First-principles data

- monoclinic ordered OsGe$_{0.5}$Si$_{0.5}$ [P2$_{1}$, #4]: DFT (r2SCAN) average volume per atom 14 Å3/atom
- monoclinic CdAg$_{2}$SiTeSe$_{3}$ [Cm, #8]: r²SCAN+rVV10 average volume per atom 27 Å3/atom
- hexagonal ordered Cs$_{0.25}$K$_{0.75}$ [P6$_{3}$/mmc, #194]: DFT (r2SCAN) average volume per atom 88 Å3/atom
- orthorhombic AlLi$_{2}$NaS$_{3}$ [Pnma, #62]: HSE06+D3 average volume per atom 19 Å3/atom
- monoclinic Zr$_{4}$HfMgN$_{6}$ [C2/m, #12]: DFT (r2SCAN) average volume per atom 12 Å3/atom
- trigonal Pb$_{5}$Hg$_{7}$Ag$_{2}$Nb$_{2}$S$_{4}$ [P3m1, #156]: DFT-PBEsol average volume per atom 23 Å3/atom
- CaN9 [P-1]: DFT (r2SCAN) average volume per atom 18 Å3/atom
- hexagonal Mg$_{4}$PoSe$_{3}$ [P$\bar{6}$m2, #187]: DFT (r2SCAN) average volume per atom 23 Å3/atom
- triclinic MoSi$_{7}$Se$_{8}$S$_{7}$F [P1, #1]: r²SCAN+rVV10 average volume per atom 24 Å3/atom
- RbSc4S6 [P21/m]: DFT (r2SCAN) average volume per atom 24 Å3/atom
- RbAgTe [P213]: DFT-PBEsol average volume per atom 35 Å3/atom
- KSb(PO4)2 [R-3]: DFT (r2SCAN) average volume per atom 14 Å3/atom
- trigonal In$_{2}$Ta$_{7}$C$_{6}$ [P$\bar{3}$m1, #164]: DFT (r2SCAN) average volume per atom 13 Å3/atom
- monoclinic Nb$_{2}$Sb$_{3}$S$_{4}$ [P2$_{1}$/m, #11]: r²SCAN+D4 average volume per atom 23 Å3/atom
- tetragonal ZnAg$_{2}$GeSe$_{4}$ [I$\bar{4}$2m, #121]: r²SCAN+rVV10 average volume per atom 24 Å3/atom
- Sc15Ru8Pt8Si [F-43m]: DFT (r2SCAN) average volume per atom 17 Å3/atom